[HSE06+D3] GaAlS3 (Cmc2_1), 2D form, number of layers: 2: mean distance to the nearest neighbour = 2.275 Å, height between the outermost atoms = 16.16 Å, mean spacing of the layers = 9.422 Å
[PBEsol] BaCo6As4 (I4/mmm), (101) surface, 7.4 Å film: mean distance to the nearest neighbour = 2.354 Å, distance between the film's outermost nuclei = 6.945 Å, shortest distance between two atoms = 2.233 Å
[r2SCAN] Y8InSe4(101) surface (I4/m), 11.3 Å slab: mean distance to the nearest neighbour = 2.823 Å, distance between the film's outermost nuclei = 10.46 Å, shortest distance between two atoms = 2.740 Å
[r2SCAN] Mg3Zn3Ga2(110) surface (Cmcm), 7.7 Å slab: mean distance to the nearest neighbour = 2.618 Å, distance between the film's outermost nuclei = 6.071 Å, shortest distance between two atoms = 2.481 Å
[HSE06] cesium tetrachloroaluminate(100) surface (Pnma), 11.6 Å slab: mean distance to the nearest neighbour = 2.374 Å, distance between the film's outermost nuclei = 11.19 Å, shortest distance between two atoms = 2.126 Å
[PBEsol] TaRu2Ge, (100) thin film, ~8 Å thick, indexed on the ordered crystal's axes, outermost Ru replaced by Os: mean distance to the nearest neighbour = 2.607 Å, height between the outermost atoms = 6.853 Å, distance from a replaced site to the nearest atom of the rest of the film = 2.566 Å
[PBEsol] CrIr4, (110) thin film, approx. thickness: 8 Å, orientation: {210} (parent cubic basis), substitution: Co for outermost Ir: mean distance to the nearest neighbour = 2.477 Å, height between the outermost atoms = 7.024 Å, distance from a replaced site to the nearest atom of the rest of the film = 2.407 Å
[r2SCAN] WPtNi(110) surface (I4mm), 7.7 Å slab: mean distance to the nearest neighbour = 2.533 Å, distance between the film's outermost nuclei = 5.790 Å, shortest distance between two atoms = 2.471 Å
[r2SCAN] Ga2GeS(110) surface (I-42d), 7.9 Å slab: mean distance to the nearest neighbour = 2.393 Å, distance between the film's outermost nuclei = 6.910 Å, shortest distance between two atoms = 2.360 Å
[r2SCAN] Mg4AgGa5 (P4/mmm), (110) surface, 8.4 Å film: mean distance to the nearest neighbour = 2.852 Å, distance between the film's outermost nuclei = 6.839 Å, shortest distance between two atoms = 2.793 Å
[HSE06] B8 barium oxide(11-20) surface, 11.2 Å slab: mean distance to the nearest neighbour = 2.566 Å, distance between the film's outermost nuclei = 9.601 Å, shortest distance between two atoms = 2.512 Å
[PBEsol] CoCu3(11-20) surface (P-6m2), 6.2 Å slab: mean distance to the nearest neighbour = 2.399 Å, distance between the film's outermost nuclei = 4.913 Å, shortest distance between two atoms = 2.249 Å